First-principles data

Mg4Pt5Cu (P4/mmm) by MACE-MPA-0 (machine-learned potential) => shear modulus (Hill average) 53.09 GPa, Young's modulus (Hill average) 140.0 GPa, elastic constant C11 214.7 GPa, elastic constant C12 77.22 GPa, elastic constant C13 114.3 GPa, elastic constant C33 134.0 GPa
B20 nickel monosilicide (P2_13), In substituting for Ni (InNi), 1 out of 16 by HSE06 => density of states within about 0.4 eV of the Fermi level 0.229 states/eV per atom
ScAuGa (P31m), Li substituting for Au (LiAu) (next to 6 Ga and 3 Sc), 1 out of 9 by OFR2 => density of states within about 0.4 eV of the Fermi level 0.388 states/eV per atom
BaCa4Zn (P4/mmm), (110) surface, 8.1 Å film by LDA => computed band gap 0.00 eV
LuCo3 (C2/m), Ni substituting for Co (site 2 of 3), 1 in 27 by SevenNet-0 (machine-learned potential) => substitution energy -0.23 eV
HfNi2Si2 (I4/mmm), La substituting for Hf (LaHf), 1 out of 5 by optPBE-vdW => substitution energy 0.26 eV
Mn2Zn5 (110) (C2/c), 8.6 Å thick film by r²SCAN+rVV10 (remark: not the ground state; doubtful) => spin polarisation near the Fermi level -28.61 %
La2Rh4AlGe3 (P-4m2), neutral interstitial Al (Al_{i}), 30-atom supercell by HSE06 => density of states within about 0.4 eV of the Fermi level 0.396 states/eV per atom
CaMgSb (I4/mmm), Hf substituting for Ca, 1 in 18 by r²SCAN+SOC => density of states within about 0.4 eV of the Fermi level 0.212 states/eV per atom
MnRuCoGa (F-43m), neutral Ru-on-Co antisite (RuCo), 32-atom supercell by r2SCAN (remark: doubtful) => density of states within about 0.4 eV of the Fermi level 0.763 states/eV per atom, spin polarisation near the Fermi level 51.93 %, net spin moment of the cell 25.2 μB, largest spin moment on one atom 3.098 μB
Hf8B5C3 (I4/mmm) by MACE-MPA-0 (machine-learned potential) => volume 13.7 Å³/atom
Nb2FeGa3 (P63/mmc), (10-10) surface, 8.7 Å film by SOGGA => density of states within about 0.2 eV of the Fermi level 0.686 states/eV per atom
CaZnAl (C2/m), Au substituting for Zn (AuZn), 1 out of 12 by LDA => density of states within about 0.4 eV of the Fermi level 0.485 states/eV per atom
GdBiO4 (P21/c) by SevenNet-l3i5 (machine-learned potential) => volume 14.3 Å³/atom
Ca3ScNBi2 (Immm) by GAM => density of states within about 0.4 eV of the Fermi level 0.154 states/eV per atom
InGa2AlS6 (001) (C2/c), 6.2 Å thick film by HSE06 => electron affinity 3.92 eV
Pu2Zn3Pd (R-3m) by PBEsol (remark: not the ground state) => volume 17.8 Å³/atom
ZrIn2Al (I4/mmm) by r2SCAN => volume 20.6 Å³/atom
Hf8CN5 (P1), O substituting for N (ON) (site 4 of 5), 1 out of 10 by PBEsol => substitution energy -1.38 eV
AgAlO2 (P63/mmc), P substituting for O, 1 in 16 by PBEsol => substitution energy 6.07 eV
MgAuP (P3m1), neutral P-site vacancy (VP) (7-fold site), 24-atom supercell, referenced to the pure elements by HSE06 (remark: doubtful: it includes the strain energy of another functional's geometry) => formation energy 1.99 eV
Rh2CuSi (Fm-3m) by PBEsol => density of states within about 0.4 eV of the Fermi level 0.462 states/eV per atom
Cs2CaH4 (I4/mmm), neutral H-site vacancy (VH) (1-fold site), 35-atom supercell by r²SCAN+D3(BJ)-ATM => computed widest gap near the Fermi level 2.497 eV, computed gap between filled and empty levels 0.833 eV
La3BiO (R-3m), N substituting for O (NO), 1 out of 9 by r2SCAN => lattice constant a 7.171 Å, lattice constant c 8.811 Å, mean distance from the doped site to its 6 nearest neighbours 2.521 Å, change in volume per atom 0.245 %
Hf4Zr3C7 (R-3m), neutral Zr-site vacancy (VZr) (site 1 of 2), 42-atom supercell by HSE06 => density of states within about 0.4 eV of the Fermi level 0.220 states/eV per atom
YVO3 (Pnma), Ba substituting for Y (Ba_{Y}), x_Ba = 25% by r²SCAN+rVV10 => net spin moment of the cell 7 μB, largest spin moment on one atom 1.381 μB
chalcopyrite zinc tin phosphide by DD-r²SCANH => computed widest gap near the Fermi level 1.648 eV, computed gap between filled and empty levels 1.648 eV [experiment: band gap 1.45 eV (298 K)]
Hf3RuPd2 (110) (P4/mmm), 9.0 Å thick film by r2SCAN => mean distance to the nearest neighbour 2.720 Å, distance between the film's outermost nuclei 7.026 Å, shortest distance between two atoms 2.617 Å
HfTi5In6 (Immm), (001) surface, 6.3 Å film by r²SCAN+SOC => surface energy 1.39 J/m2
La5In3 (101) (I4/mcm), 5.5 Å thick film by r2SCAN => mean distance to the nearest neighbour 3.215 Å, distance between the film's outermost nuclei 4.026 Å, shortest distance between two atoms 3.031 Å
Ta4FeRh (101) (P4/mcc), 7.8 Å thick film by HSE06 => computed band gap 0.00 eV
Sr2CaTaO6 (C2/m) by SevenNet-0 (machine-learned potential) => formation energy -2.85 eV/atom